[r²SCAN+rVV10] Zn2Ba3Sb4 (C2/m, #12): net magnetization = 0.00 Bohr magnetons per atom
[r²SCAN] Zn4Ni3Li2 (P-3m1, #164): ρ(300 K) = 10.8 micro-ohm cm
[HSE06] Sc3YO6 (Ia-3, #206): calculated min. direct gap = 5.47 eV, calculated SOC-corrected band gap = 5.41 eV
[HSE06] CdK4P2 (R-3m, #166): ΔEf = -0.39 eV/atom
[r²SCAN] SrAg2SiS4 (I222), (001) surface: surface energy per unit area = 0.41 J m⁻²
[r²SCAN] NiSi (Pmmn, #59): rigidity modulus = 81 GPa, Young's modulus = 212 GPa [measured: NiSi (Pnma): Young's modulus 132 GPa (average for polycrystalline thin film)]
[r²SCAN] Mg2Li7 (P-31m, #162): ΔEf = -0.02 eV/atom
[r²SCANh, of the electrons alone, at long wavelengths] Li4TeO5 (P-1): birefringence = 0.074, refractive index = 1.761